First-principles data

| Formula | Symmetry | System | Functional | Remark | Result |
|---|---|---|---|---|---|
| Bi4GeTe7 | P-3m1, trigonal | under uniaxial strain of -2.4% in the [11-20] direction | optB86b-vdW | - | V/N 33 Å3/atom |
| NiSn4 | Fmmm, orthorhombic | - | GGA-PBEsol | - | electronic density of states near the Fermi level (within about 0.4 eV) 0.462 states/eV per atom; maximum zone-centre vibrational frequency of the computational cell 187.5 cm⁻¹ |
| ordered Mg0.5Cd0.5SiP2 | I-4, tetragonal | - | r2SCAN+rVV10 | - | direction-averaged hole mass mh (harmonic mean) 0.367 m_0 |
| Ir3NbSi4 | R3, rhombohedral | - | HSE06 | without LO-TO splitting | highest optical phonon frequency at Γ 464 cm⁻¹ |
| Cd2S3Se3Zn4 | P3m1, trigonal | +1% biaxial strain parallel to (10-10), zero out-of-plane strain | HSE06 | - | mean nearest-neighbor separation 2.454 Å; minimum distance from Zn to its nearest neighbors 2.366 Å; distance from Zn to its farthest first-shell neighbor 2.487 Å |
| Ag3Bi | Pmmn, orthorhombic | - | LDA | - | V/N 19 Å3/atom |
| CuRuScZr | F-43m, cubic | - | r²SCAN | - | D_calc 7.347 g/cm³; mean nearest-neighbor separation 2.805 Å; a 6.479 Å; mean Cu-site bond distance (CN = 8) 2.805 Å |
| Al2CaO6Sn | R3, rhombohedral | - | SevenNet-0 (machine-learned potential) | without LO-TO splitting | highest optical phonon frequency at Γ 687 cm⁻¹ |